DFT results

EAM (force field) gives Co12CuPd3 (P-6m2) a B0 of 170 GPa.